According to PBEsol on r²SCAN geometries, shear displacement of 1/2[1-10] across the (111) slip plane in InP (F-43m) (shuffle-set slip, 2×10²⁰ valence-band holes per cubic centimeter) (remark: not checked against measurements) has a unstable stacking fault energy (relaxed only along the normal) of 897 mJ/m².
At the rev-vdW-DF2//r²SCAN+rVV10 level, H2 on the clean bixbyite In2O3(111) surface (non-dissociative adsorption, θ = 0.56 nm⁻²) shows an adsorption energy (negative if bound) of -0.10 eV.
At the HSE06 on r²SCAN+rVV10 geometries level, zinc blende GaN co-doped with 12.5% Mg and 12.5% Ti on the cation sites (0 GPa, Ga36Mg6Ti6N48 quasirandom supercell, single configuration) (remark: not checked against measurements) shows a highest filled level relative to the wurtzite phase's (aligned at the anions) of -0.24 eV and a lowest empty level relative to the wurtzite phase's (aligned at the anions) of 0.25 eV.
According to HSE06 hybrid DFT, interstitial H near the interface of SiO2 on the polar faces of 4H-SiC (4.6 Å into the 4H-SiC from interface 1, the Si face, (0001), of 4H-SiC against SiO2, bonded to 1 C + 1 Si at charge +1, bonded to 3 Si at charge -1) (remark: one site in one model; its depth differs with its charge; this method missed its lab check) has an effective correlation energy U (charge 0) of -1.10 eV.
At the r2SCAN meta-GGA level, an In atom (bonded to 6 O; 3.28 Å from the defect) at interstitial H (charge -1; as H on metal; nearest metals In at 1.8 Å, In at 2.6 Å, In at 2.7 Å, In at 3.0 Å and In at 3.1 Å) in amorphous In-Zn oxide (In:Zn = 5:1) (remark: not checked against measurements; a learned potential made the glass; usually not the lowest form at this charge; without the cell's charged background, about 0.2 eV higher per unit of positive charge; with the core hole its sign may differ) shows an initial-state In 1s binding-energy shift (relative to its element's mean in the defect-free film) of -0.37 eV and an initial-state In 1s binding-energy shift (relative to the same atom without the defect) of 0.06 eV.
At the vdW-DF2 level, Si(OEt)4 adsorbed on bare Cu(111) (non-dissociative adsorption, θ = 0.67 nm⁻²) (remark: the same calculation in r2SCAN+rVV10 missed its lab check) shows an adsorption energy (negative if bound) of -0.77 eV.
At the r²SCAN with HSE06 band edges level, interstitial F in ZrO2 (Pca21) (remark: a lower state may be missing; the guest may have taken a host atom's site; the host's gap may be too narrow; the carriers probably lie mostly on the host's atoms) shows a transition level above valence band (+1/-1) of 1.73 eV and a transition level below conduction band (+1/-1) of 3.77 eV.
At the ωB97M-V//ωB97X-D3(BJ) level, the gas-phase dissociative electron attachment e⁻ + As(O)H2 → As(O)H + H⁻ (remark: not checked against measurements) shows a thermochemical threshold energy at 0 K of 0.88 eV.
At the r2SCAN meta-GGA level, Al on Ga's site next to interstitial N in wurtzite GaN (P63mc) (charge -1, C1 symmetry, local vibrational mode: the 8th highest of 8, in a phonon gap) (remark: its lab check passed, but had no case like this) shows an isotope shift of the harmonic wavenumber (¹⁵N in place of ¹⁴N at the defect's N) of -1.6 cm-1.
At the transition-state theory on rev-vdW-DF2//r²SCAN+rVV10 (no better than guessing on published processes) level, the initial uptake of tricarbonyl(trimethylenemethane)ruthenium after the inhibitor butanethiol (100 Pa; a full layer wherever it stays) on Cu2O(100) model of Cu native oxide with 5.6 bridging OH nm⁻² compared with amorphous SiO2 with 4.1 OH nm⁻² (precursor gas at 10 Pa) (remark: this method missed its lab check on sticking probabilities; first steps on ideal surfaces, not a film's selectivity; one patch of a glass that a learned potential made; the reference surface relaxed to a lower form; the slab has a lower form; this approach missed its lab check on selectivity; uptake on oxidised Cu may be too low) shows a log10 of the uptake rate on oxidised Cu over that on SiO2 (150 °C) of -70.5.
At the r2SCAN meta-GGA level, an O atom (bonded to 2 Ga and 1 Zn; 3.87 Å from the defect) at an O vacancy holding two H (charge +2; as one H on metal and a hydroxyl; the missing O was bonded to 2 Ga and 1 Zn; nearest metals Ga at 1.8 Å, Ga at 1.9 Å, Zn at 2.3 Å, Zn at 2.7 Å and Zn at 3.6 Å) in Ga-Zn-O in the amorphous phase (Ga:Zn at. ratio 1:2) (remark: such values missed their lab check; a learned potential made the glass) shows a quadrupole coupling C_Q of ¹⁷O of 5.63 MHz and a field-gradient asymmetry η of 0.07.
At the RPBE//rev-vdW-DF2 level, SiCl2F adsorbed on Si-terminated NbSi2(10-12) (remark: the same calculation in rev-vdW-DF2 missed its lab check) shows a formation energy (against HF(g), SiH4(g), HCl(g) and H2(g)) of -2.52 eV.
At the HSE06 ΔSCF on r²SCAN+rVV10 geometries level, a C atom (in C9H17HfN2O3; bonded to 2 H, N and O) of the adsorbed product of the step O-Hf(C5H5)(NMe2)2* + O3 → O-Hf(C5H5)(NMe2)(NMeCH2-OOOH)* (earlier: HfCp(NMe2)3 binds at O-H and loses NMe2 as HNMe2) on hydroxyl-covered monoclinic HfO2(-111) with OH densities of 2.3 nm⁻² (terminal) and 2.3 nm⁻² (bridging) (θ = 0.76 nm⁻²) (remark: not checked against measurements; the product may have lower forms) shows a core-level C 1s binding-energy shift (relative to C bonded to 3 H and N in gaseous HfCp(NMe2)3) of 1.43 eV.
According to PBE0-D3(BJ)//ωB97X-D3(BJ), the gas-phase dissociative ionization e⁻ + Si(OH)(OEt)3 → Si(OH)(OEt)2 + OEt⁺ (rearranged) + 2 e⁻ (remark: not checked against measurements) has a thermochemical threshold energy at 0 K of 11.41 eV.
At the scalar-relativistic r²SCAN level, an isolated Ti⁰–Cs⁰ atom pair (positive sign corresponds to δ+ on Cs, lowest electronic state obtained) shows a dipole moment (0.3 Å apart) of 1.99 D, a dipole moment (0.35 Å apart) of -0.46 D, a dipole moment (0.4 Å apart) of -2.13 D, a dipole moment (0.45 Å apart) of -1.58 D, a dipole moment (0.5 Å apart) of -1.44 D and a dipole moment (0.6 Å apart) of -1.44 D.
At the TASK on r²SCAN geometries level, diamond-cubic Si (Fd-3m) with 3.12% of its atoms replaced by Te (1.5×10²¹ cm⁻³) (neutral dopants arranged periodically, fixed undoped r2SCAN cell, without spin-orbit interaction) (remark: not checked against measurements) shows a Fermi level above the conduction band edge (undoped host with as many electrons in jellium) of 0.546 eV.
At the scalar-relativistic r²SCAN level, an isolated Fe⁰–La⁰ atom pair (lowest-energy state found, separate α and β spatial orbitals) shows an expectation value of S² (0.7 Å apart) of 0.76, an expectation value of S² (0.8 Å apart) of 0.76, an expectation value of S² (0.9 Å apart) of 0.76, an expectation value of S² (1 Å apart) of 0.76, an expectation value of S² (1.1 Å apart) of 0.75 and an expectation value of S² (1.2 Å apart) of 0.75.
According to r²SCAN+rVV10, the etch step *OH + *OH → *O + H2O(g) (H2O forming from OH and a neighbouring OH; once the site has reacted with 2 HF) on clean (0001)-oriented α-Al2O3 slab (A = 1.37 nm² per surface cell) (remark: not checked against measurements; other bonds change too; the initial surface may have a lower form) has a reaction energy (to the separated products, at the best site found) of 2.20 eV.
At the HSE06-D3//r²SCAN+rVV10 level, RuCp2 adsorbed on amorphous SiO2 with 4.1 OH per nm² (non-dissociative adsorption, θ = 0.69 nm⁻²) (remark: the same calculation in r2SCAN+rVV10 missed its lab check; one small patch, and a learned potential made the glass; the surface is metastable, as it has a lower form) shows an adsorption energy (negative if bound) of -1.04 eV.
At the r²SCAN + Boltzmann transport with a constant mean free path level, CsCl-type YIn (relaxed using the r2SCAN functional) (remark: this method missed its lab check) shows an apparent carrier density from the size of the mean Hall coefficient at 295 K of 1.02 ×10²² cm⁻³ and a Hall mobility at 295 K per nm of mean free path of 2.73 cm²/(V s).
At the r2SCAN meta-GGA level, Si-rich a-SiN:H (13% H) containing one added Na atom (charge q = 0, average of all cells) (remark: the glass is a bond-switching model; charge or spin leaves the guest in some cells) shows a net spin moment (at the transition state of migration) of 1 μB, a distance from Na to its nearest atom (at the transition state of migration) of 2.07 Å and a strain energy of the glass (at the transition state of migration) of 2.82 eV.
According to DD-RSH-CAM, the oxygen interstitial in rutile MgF2 (remark: the guest may have taken a host atom's site) has a distance from the O atom to its nearest neighbour, Mg (charge -2) of 1.87 Å.
At the optB88-vdW//rev-vdW-DF2 level, Al(N(CH3)2)2F adsorbed on Al-terminated RuAl(100) (remark: the same calculation in rev-vdW-DF2 missed its lab check on binding energies) shows a harmonic free energy of adsorption at 10 Pa (200 °C) of -1.87 eV, a harmonic free energy of adsorption at 10 Pa (300 °C) of -1.54 eV and a harmonic free energy of adsorption at 10 Pa (400 °C) of -1.21 eV.
According to a mean-field microkinetic model on optB88-vdW//rev-vdW-DF2 (worse than guessing on published processes), thermal ALD of rhodium on Rh(111) with Rh(CH2CHCH2)3 as the precursor, followed by CH3CH2I and then H2 (doses: 10 Pa for 2 s then 100 Pa for 10 s then 100 Pa for 10 s, with 5 s purges) (remark: this model missed its lab check; the model has no sink for the precursor's carbon, so any that stays limits growth; no sign that the precursor is stable; the window has gaps) has a highest temperature of the ALD window (scanned from 50 to 400 °C) of 400 °C.